According to scalar-relativistic r2SCAN, an isolated Ar⁰–Te⁰ atom pair (lowest electronic state found) has an energy of the next electron configuration found above the lowest (0.3 Å apart) of 0.04 eV, an energy of the next electron configuration found above the lowest (0.35 Å apart) of 0.10 eV, an energy of the next electron configuration found above the lowest (0.4 Å apart) of 0.90 eV, an energy of the next electron configuration found above the lowest (0.5 Å apart) of 0.97 eV, an energy of the next electron configuration found above the lowest (0.6 Å apart) of 0.33 eV and an energy of the next electron configuration found above the lowest (0.9 Å apart) of 0.10 eV.

At the scalar-relativistic r2SCAN level, an isolated Cr⁰–Ba⁰ atom pair (lowest electronic state found) shows an energy of the next electron configuration found above the lowest (1.5 Å apart) of 0.63 eV, an energy of the next electron configuration found above the lowest (1.6 Å apart) of 0.72 eV, an energy of the next electron configuration found above the lowest (1.8 Å apart) of 0.07 eV, an energy of the next electron configuration found above the lowest (2 Å apart) of 0.37 eV, an energy of the next electron configuration found above the lowest (2.2 Å apart) of 0.58 eV and an energy of the next electron configuration found above the lowest (2.4 Å apart) of 0.44 eV.

According to scalar-relativistic r2SCAN, an isolated Si⁰–K⁰ atom pair (lowest electronic state found) has an energy of the next electron configuration found above the lowest (0.8 Å apart) of 0.85 eV, an energy of the next electron configuration found above the lowest (0.9 Å apart) of 0.74 eV, an energy of the next electron configuration found above the lowest (1 Å apart) of 0.22 eV, an energy of the next electron configuration found above the lowest (1.8 Å apart) of 0.83 eV, an energy of the next electron configuration found above the lowest (2 Å apart) of 0.15 eV and an energy of the next electron configuration found above the lowest (2.2 Å apart) of 0.51 eV.

At the scalar-relativistic r2SCAN level, an isolated Mn⁰–Ni⁰ atom pair (lowest electronic state found) shows an energy of the next electron configuration found above the lowest (1 Å apart) of 0.04 eV, an energy of the next electron configuration found above the lowest (1.1 Å apart) of 0.09 eV, an energy of the next electron configuration found above the lowest (1.2 Å apart) of 0.28 eV, an energy of the next electron configuration found above the lowest (1.3 Å apart) of 0.19 eV, an energy of the next electron configuration found above the lowest (1.4 Å apart) of 0.64 eV and an energy of the next electron configuration found above the lowest (1.8 Å apart) of 0.92 eV.